Calculated properties

| formula | symmetry | theory | remark | result |
|---|---|---|---|---|
| I$_{6}$InSeTl | I$\bar{4}$, no. 82 | AM05 | doubtful: it includes the strain energy of another functional's geometry | formation energy -0.30 eV/atom |
| Mg3ZnSe4 | P4/mmm | SevenNet-l3i5 (machine-learned potential) | - | G$_{H}$ 33.30 GPa; aggregate Young's modulus Y (VRH) 85.64 GPa; C$_{11}$ 112.5 GPa; C$_{12}$ 39.69 GPa; C$_{13}$ 47.49 GPa; C$_{33}$ 105.6 GPa |